Cr2Ni (Fd-3m) by PET-OMat-S (machine-learned potential) → lowest q = 0 optical phonon frequency ν_opt (minus sign if imaginary) 116.1 cm^-1